DFT results

| Crystal | Space group | Functional | Mean Born effective charge Z* of indium [e] |
|---|---|---|---|
| CdInCrS4 | Imma | derived from Berry phases for the Born charges (r2SCAN) | 3.37 |